Calculated properties

According to r2SCAN, layered hexagonal (held flat) ZnO with Ca on 16.7% of the cation sites (stress-free, one quasi-random Zn40Ca8O48 cell) (remark: not checked against measurements) has an energy relative to the wurtzite phase of 92.1 meV per formula unit.
At the LDA level, layered hexagonal (held flat) Al0.67Sc0.33N with Ti on 8.33% of the cation sites and C on 8.33% of the anion sites (stress-free, one quasi-random Al28Sc16Ti4C4N44 cell) (remark: not checked against measurements) shows an energy relative to the wurtzite phase of 18.0 meV per formula unit.
According to HSE06 on r2SCAN+rVV10 geometries, layered hexagonal (held flat) AlN with In on 12.5% of the cation sites and La on 12.5% of the cation sites (stress-free, one quasi-random Al36In6La6N48 cell) (remark: not checked against measurements) has an energy relative to the wurtzite phase of 303.6 meV per formula unit.
According to r2SCAN+rVV10, magnesium and hafnium co-doped zinc blende Al₀.₇₅Sc₀.₂₅N, 2.08 at.% Mg and 2.08 at.% Hf on the cation sublattice (stress-free, one quasi-random Al34Sc12HfMgN48 cell) (remark: not checked against measurements) has an energy relative to the wurtzite phase of 110.5 meV per formula unit.
According to LDA, B1-phase AlN with In occupying 4.17% and La occupying 4.17% of cation sites (stress-free, one quasi-random Al44In2La2N48 cell) (remark: the same calculation in r2SCAN+rVV10 missed its lab check) has an energy relative to the wurtzite phase of 333.6 meV per formula unit.
At the PBEsol level, boron and gadolinium co-doped AlN, hexagonal BN-like polymorph with planarity enforced, 4.17% and 4.17% of cation sites respectively (stress-free, one quasi-random Al44B2Gd2N48 cell) (remark: not checked against measurements) shows an energy relative to the wurtzite phase of 236.2 meV per formula unit.
At the r2SCAN level, vacancy-compensated Zr-doped zinc-blende Zn₀.₆₇Mg₀.₃₃O (Zr on 4.17% and vacancies on 4.17% of cation sites) (stress-free, one quasi-random Zn28Mg16Zr2O48 cell) (remark: not checked against measurements) shows an energy relative to the wurtzite phase of 35.8 meV per formula unit.
At the HSE06 on r2SCAN+rVV10 geometries level, Se-doped layered hexagonal ZnO, held flat, with Se on 8.33% of anion sites (stress-free, Zn48O44Se4 cell) (remark: not checked against measurements) shows an energy relative to the wurtzite phase of 190.7 meV per formula unit.
According to r2SCAN+rVV10, B1-phase Al₀.₇₅Sc₀.₂₅N with Zn occupying 8.33% and Zr occupying 8.33% of cation sites (stress-free, one quasi-random Al28Sc12Zr4Zn4N48 cell) (remark: this method missed its lab check) has an energy relative to the wurtzite phase of 109.5 meV per formula unit.
At the r2SCAN level, AlN:Si,C (layered hexagonal, planarity enforced, Si = 8.33% of cations, C = 8.33% of anions) (stress-free, one quasi-random Al44Si4C4N44 cell) (remark: not checked against measurements) shows an energy relative to the wurtzite phase of 281.9 meV per formula unit.
At the HSE06 on r2SCAN+rVV10 geometries level, beryllium and hafnium co-doped GaN, hexagonal BN-like polymorph with planarity enforced, 12.5% and 12.5% of cation sites respectively (stress-free, one quasi-random Ga36Be6Hf6N48 cell) (remark: not checked against measurements) shows an energy relative to the wurtzite phase of 321.7 meV per formula unit.
At the HSE06 on r2SCAN+rVV10 geometries level, sphalerite-structure ZnS:Ca (16.7 at.% of cations) (stress-free, one quasi-random Zn40Ca8S48 cell) (remark: not checked against measurements) shows an energy relative to the wurtzite phase of 11.8 meV per formula unit.
At the r2SCAN+rVV10 level, ZnO with 33.3% cation-site Mn doping in the layered-hexagonal (h-BN-type) phase, layers held planar (stress-free, one quasi-random Zn32Mn16O48 cell) (remark: not checked against measurements; an electronic state is unsure; a structure has almost no gap, so the k-mesh may be too coarse; sensitive to the k-mesh or electronic state) shows an energy relative to the wurtzite phase of 70.5 meV per formula unit.
At the r2SCAN level, zinc blende Al0.75Sc0.25N with Ti on 8.33% of the cation sites and C on 8.33% of the anion sites (stress-free, one quasi-random Al32Sc12Ti4C4N44 cell) (remark: not checked against measurements) shows an energy relative to the wurtzite phase of 117.9 meV per formula unit.
At the HSE06 on r2SCAN+rVV10 geometries level, layered hexagonal (held flat) Al0.75Sc0.25N with Ca on 4.17% of the cation sites and Si on 4.17% of the cation sites (stress-free, one quasi-random Al32Sc12Si2Ca2N48 cell) (remark: not checked against measurements) shows an energy relative to the wurtzite phase of 131.7 meV per formula unit.
At the r2SCAN+rVV10 level, zinc and silicon co-doped Al₀.₆₇Sc₀.₃₃N, hexagonal BN-like polymorph with planarity enforced, 2.08% and 2.08% of cation sites respectively (stress-free, one quasi-random Al30Sc16SiZnN48 cell) (remark: not checked against measurements) shows an energy relative to the wurtzite phase of 80.4 meV per formula unit.
According to r2SCAN, rock salt GaN with Mg on 37.5% of the cation sites and W on 12.5% of the cation sites (stress-free, one quasi-random Ga24Mg18W6N48 cell) (remark: the same calculation in r2SCAN+rVV10 missed its lab check) has an energy relative to the wurtzite phase of 221.3 meV per formula unit.
According to LDA, B1-phase Al₀.₇₅Sc₀.₂₅N with Mg occupying 8.33% and Zr occupying 8.33% of cation sites (stress-free, one quasi-random Al28Sc12Zr4Mg4N48 cell) (remark: the same calculation in r2SCAN+rVV10 missed its lab check) has an energy relative to the wurtzite phase of -34.6 meV per formula unit.
According to LDA, B1-phase ZnO with Li occupying 16.7% and In occupying 16.7% of cation sites (stress-free, one quasi-random Zn32Li8In8O48 cell) (remark: the same calculation in r2SCAN+rVV10 missed its lab check) has an energy relative to the wurtzite phase of 38.3 meV per formula unit.
According to r2SCAN, lithium and titanium co-doped AlN, hexagonal BN-like polymorph with planarity enforced, 2.08% and 4.17% of cation sites respectively (stress-free, one quasi-random Al45Ti2LiN48 cell) (remark: not checked against measurements) has an energy relative to the wurtzite phase of 178.5 meV per formula unit.
At the LDA level, layered hexagonal (held flat) AlN with Li on 4.17% of the cation sites and Hf on 8.33% of the cation sites (stress-free, one quasi-random Al42Hf4Li2N48 cell) (remark: not checked against measurements) shows an energy relative to the wurtzite phase of 116.2 meV per formula unit.
According to PBEsol, layered hexagonal (held flat) Al0.75Sc0.25N with Mg on 4.17% of the cation sites and Hf on 4.17% of the cation sites (stress-free, one quasi-random Al32Sc12Hf2Mg2N48 cell) (remark: not checked against measurements) has an energy relative to the wurtzite phase of 46.8 meV per formula unit.
According to PBEsol, zinc blende AlN with Sr on 8.33% of the cation sites and Ti on 8.33% of the cation sites (stress-free, one quasi-random Al40Sr4Ti4N48 cell) (remark: not checked against measurements) has an energy relative to the wurtzite phase of 44.1 meV per formula unit.
According to PBEsol, B1-phase Al₀.₇₅Sc₀.₂₅N with Zn occupying 4.17% and Hf occupying 4.17% of cation sites (stress-free, one quasi-random Al32Sc12Hf2Zn2N48 cell) (remark: the same calculation in r2SCAN+rVV10 missed its lab check) has an energy relative to the wurtzite phase of 71.9 meV per formula unit.